{"compound": "NaScIn2Cl6", "space_group": "R3", "system": "Mg substituting for In (site 2 of 2), 1 in 8", "method": "HLE17", "total magnetization of the cell [Bohr magnetons]": 1, "highest spin magnetic moment among all atomic sites [Bohr magnetons]": 0.293}
{"compound": "Sr₂UCu₂S₅", "space_group": "C2/m", "system": "neutral copper vacancy defect, cell size N_atoms = 30", "method": "DFT-PBEsol", "total magnetization of the cell [Bohr magnetons]": 5, "highest spin magnetic moment among all atomic sites [Bohr magnetons]": 1.562}
{"compound": "Li₅NbO₅", "space_group": "C2/c", "system": "neutral lithium vacancy defect (site 1 of 3), cell size N_atoms = 44", "method": "LC-ωPBE", "total magnetization of the cell [Bohr magnetons]": 1}
{"compound": "Ag₃TeSe₃Br", "space_group": "R3m", "system": "substitutional antimony impurity at the selenium site, 1/12 substitution", "method": "vdW-DF-C09", "total magnetization of the cell [Bohr magnetons]": 1, "highest spin magnetic moment among all atomic sites [Bohr magnetons]": 0.512}
{"compound": "La2YScO6", "space_group": "Pm", "system": "Ba substituting for La (site 2 of 2), 1 in 8", "method": "MS1", "total magnetization of the cell [Bohr magnetons]": 1, "highest spin magnetic moment among all atomic sites [Bohr magnetons]": 0.161}
{"compound": "Ba₃Ti₂PbO₉", "space_group": "P3̄m1", "system": "substitutional nitrogen impurity at the oxygen site (next to 2 Ti), 1/18 substitution", "method": "DFT-r2SCAN", "total magnetization of the cell [Bohr magnetons]": 1, "highest spin magnetic moment among all atomic sites [Bohr magnetons]": 0.580}
{"compound": "Zn₄S₃Se", "space_group": "Pmc2₁", "system": "substitutional gallium impurity at the zinc site (site 2 of 4), 1/16 substitution", "method": "DFT-PBEsol", "remark": "doubtful: the moment doesn't fit the electron count, so bands are partly filled on this k-mesh", "total magnetization of the cell [Bohr magnetons]": 0.630, "highest spin magnetic moment among all atomic sites [Bohr magnetons]": 0.156}
{"compound": "SrCuNiF₆", "space_group": "C2", "system": "neutral copper self-interstitial, cell size N_atoms = 27", "method": "DFT-r2SCAN", "total magnetization of the cell [Bohr magnetons]": 8, "highest spin magnetic moment among all atomic sites [Bohr magnetons]": 1.748}
{"compound": "KIBr₂", "space_group": "R3̄m", "system": "substitutional selenium impurity at the bromine site, 1/14 substitution", "method": "DFT-r2SCAN", "total magnetization of the cell [Bohr magnetons]": 1, "highest spin magnetic moment among all atomic sites [Bohr magnetons]": 0.398}
{"compound": "Pd₇Ni", "space_group": "Fm3̄m", "system": "neutral palladium vacancy defect (next to 12 Pd), cell size N_atoms = 32", "method": "DFT-r2SCAN", "remark": "doubtful", "total magnetization of the cell [Bohr magnetons]": 13.65}
{"compound": "WMn₂Si", "space_group": "P4/mmm", "system": "neutral tungsten vacancy defect, cell size N_atoms = 32", "method": "OFR2", "remark": "doubtful", "total magnetization of the cell [Bohr magnetons]": 6.094}
{"compound": "MgVO₃", "space_group": "Cmcm", "system": "substitutional bismuth impurity at the magnesium site, 1/6 substitution", "method": "DFT-r2SCAN", "total magnetization of the cell [Bohr magnetons]": 7, "highest spin magnetic moment among all atomic sites [Bohr magnetons]": 0.849}